First-principles data

compound	system	method	remark	result
bare Ru(10-10)	ordered monolayer of the carboxylic acid C5H10O2 (R-COOH → RCOO* + ½ H2, R = butyl), 3.49 molecules per nm², 2 per cell	rev-vdW-DF2	not checked against measurements	ΔE_rxn per molecule (vs uncoated surface + gas, negative if favourable) -2.04 eV; areal reaction energy ΔE/A (uncoated surface and gas as reference, ΔE < 0 favorable) -7.1 eV/nm²; surface work function prior to functionalisation 5.08 eV
(111) face of bare platinum	ordered monolayer of the carboxylic acid C12H22O2 (R-COOH → RCOO* + ½ H2, R = undec-10-enyl), 3.75 molecules per nm², 1 per cell	BEEF-vdW on rev-vdW-DF2 geometries	not checked against measurements	ΔE_rxn per molecule (vs uncoated surface + gas, negative if favourable) -0.67 eV; surface work function prior to functionalisation 5.92 eV
(111) face of bare gold	ordered monolayer of the phosphonic acid C6H6F9O3P (R-PO(OH)2 → RPO3H* + ½ H2, R = 1H,1H,2H,2H-perfluorohexyl), 3.43 molecules per nm², 1 per cell	r2SCAN+rVV10 on rev-vdW-DF2 geometries	not checked against measurements; without the herringbone reconstruction	ΔE_rxn per molecule (vs uncoated surface + gas, negative if favourable) -1.05 eV; surface work function prior to functionalisation 5.26 eV
(0001) face of bare rhenium	ordered monolayer of the phosphonic acid C6H7O3P (R-PO(OH)2 → RPO3H* + ½ H2, R = phenyl), 3.81 molecules per nm², 2 per cell	BEEF-vdW on rev-vdW-DF2 geometries	not checked against measurements	ΔE_rxn per molecule (vs uncoated surface + gas, negative if favourable) -2.03 eV; surface work function prior to functionalisation 5.24 eV
clean wurtzite ZnO(10-10) slab	ordered monolayer of the carboxylic acid C13H26O2 (R-COOH → RCOO* + H*, R = dodecyl, H* on a surface anion), 2.98 molecules per nm², 1 per cell	optB88-vdW on rev-vdW-DF2 geometries	not checked against measurements	ΔE_rxn per molecule (vs uncoated surface + gas, negative if favourable) -3.72 eV
(111) face of bare iridium	ordered monolayer of the sulfonic acid C4H10O3S (R-SO3H → RSO3* + ½ H2, R = butyl), 3.93 molecules per nm², 1 per cell	rev-vdW-DF2	not checked against measurements; a thicker slab probably binds a little more strongly	ΔE_rxn per molecule (vs uncoated surface + gas, negative if favourable) -1.19 eV; areal reaction energy ΔE/A (uncoated surface and gas as reference, ΔE < 0 favorable) -4.7 eV/nm²
(110) face of bare molybdenum	ordered monolayer of the phosphonic acid C6H2F5O3P (R-PO(OH)2 → RPO3H* + ½ H2, R = pentafluorophenyl), 2.86 molecules per nm², 1 per cell	r2SCAN+rVV10 on rev-vdW-DF2 geometries	not checked against measurements	ΔE_rxn per molecule (vs uncoated surface + gas, negative if favourable) -3.21 eV; surface work function prior to functionalisation 4.76 eV
(100) face of bare copper	ordered monolayer of the thiol C11H25NS (R-SH → RS* + ½ H2, R = 11-aminoundecyl), 3.94 molecules per nm², 1 per cell	BEEF-vdW on rev-vdW-DF2 geometries	not checked against measurements; without the metal adatoms that real thiolates bind	ΔE_rxn per molecule (vs uncoated surface + gas, negative if favourable) -1.75 eV
(111) face of bare silver	ordered monolayer of the amine C8H19N (R-NH2 → RNH2*, R = octyl), 4.63 molecules per nm², 1 per cell	BEEF-vdW on rev-vdW-DF2 geometries	not checked against measurements	ΔE_rxn per molecule (vs uncoated surface + gas, negative if favourable) -0.69 eV; surface work function prior to functionalisation 4.64 eV
bare Rh(111)	ordered monolayer of the carboxylic acid C9H18O2 (R-COOH → RCOO* + ½ H2, R = octyl), 4.6 molecules per nm², 2 per cell	optB88-vdW on rev-vdW-DF2 geometries	not checked against measurements	ΔE_rxn per molecule (vs uncoated surface + gas, negative if favourable) -1.81 eV
pristine (10-10) face of GaN	ordered monolayer of the carboxylic acid C8H8O2 (R-COOH → RCOO* + H*, R = benzyl, H* on a surface anion), 2.43 molecules per nm², 2 per cell	rev-vdW-DF2	not checked against measurements	ΔE_rxn per molecule (vs uncoated surface + gas, negative if favourable) -3.88 eV; areal reaction energy ΔE/A (uncoated surface and gas as reference, ΔE < 0 favorable) -9.4 eV/nm²
(110) face of bare tantalum	ordered monolayer of the phosphonic acid C18H39O3P (R-PO(OH)2 → RPO3* + H2, R = octadecyl), 3.72 molecules per nm², 2 per cell	optB88-vdW on rev-vdW-DF2 geometries	not checked against measurements	ΔE_rxn per molecule (vs uncoated surface + gas, negative if favourable) -6.26 eV